According to optB88-vdW, Ca3La6BC2Ga3 (space group C2/m) (remark: doubtful: it includes the strain energy of another functional's geometry) has a formation energy of -0.2 eV/atom.
According to MACE-MPA-0 (machine-learned potential), SbOBr3 (space group C2/m) (remark: doubtful: it includes the strain energy of another functional's geometry) has a formation energy of -0.7 eV/atom.
At the RPA@r2SCAN level, ScAlSi2 (space group P-3m1) shows a formation energy of -0.3 eV/atom.
At the HSE level, La3AsS3 (space group P2_1/m) shows a formation energy of -2.2 eV/atom.
At the TM level, BaAuPdGe2 (space group I-4m2) (remark: doubtful: the cell isn't fully relaxed) shows a formation energy of -0.6 eV/atom.
At the r2SCAN+D3(BJ) level, HfZrSeO5 (space group Pm) shows a formation energy of -2.6 eV/atom.
According to RPA@r2SCAN, NiAlAsSe (space group R3m) (remark: doubtful: it includes the strain energy of another functional's geometry) has a formation energy of -0.3 eV/atom.
At the r²SCAN level, InGaSbAs (space group Cm) shows a formation energy of -0.3 eV/atom.
At the GGA-PBEsol level, AlAuF6 (space group R-3) (remark: doubtful: a missing or small moment may come from starting with too little spin, or none) shows a formation energy of -2.1 eV/atom.
At the rVV10 level, SnSiNi6Ge4 (space group P6/mmm) (remark: doubtful: it includes the strain energy of another functional's geometry) shows a formation energy of -0.1 eV/atom.
According to r2SCAN+rVV10, SnGe4SSe4 (space group R3m) has a formation energy of -0.2 eV/atom.
At the GGA-PBEsol level, Nb4AlC2 (space group R-3m) shows a formation energy of -0.5 eV/atom.
At the MS-B86bl level, Pt2Ni3CoAl6 (space group Amm2) (remark: doubtful: it includes the strain energy of another functional's geometry) shows a formation energy of -0.8 eV/atom.
According to GGA-PBEsol, Ba3Al2Se6 (space group I4/mmm) has a formation energy of -1.5 eV/atom.
According to vdW-DF2, Sr2Rh2GeSi (space group P4mm) (remark: doubtful: it includes the strain energy of another functional's geometry) has a formation energy of -0.6 eV/atom.
According to SevenNet-0 (machine-learned potential), Fe5Al2 (space group R-3m) has a formation energy of -0.3 eV/atom.